Computed values

1. cubic InAs(100)/cubic AgCl(100) stack: r²SCAN+rVV10 work of separation 0.814 J m-2, shortest interfacial contact distance 2.52 Å, potential step due to the interface dipole -0.0214 eV